When the recoil ejection of Ge from the surface of Si0.5Ge0.5(100)-(2×1), with one H on each dimer atom (kick along the outward normal to the Ge atom, which has 3 Ge-Ge and 1 Ge-Si bonds to the surface and lies 2.66 Å below the highest atom, 1.22 nm² cell at 0 K) is calculated with r2SCAN molecular dynamics (remark: not checked against measurements), the estimated residual outward kinetic energy of Ge after escape, for a recoil energy of 11.21 eV is 0.38 eV.